DFT results

* corundum-type Mg$_4$Nb$_2$O$_9$: a learned potential, Reuss's bound at 300 K, on a structure that the potential relaxed and DFT didn't Reuss bulk modulus at 300 K from a machine-learning interatomic potential 155.5 GPa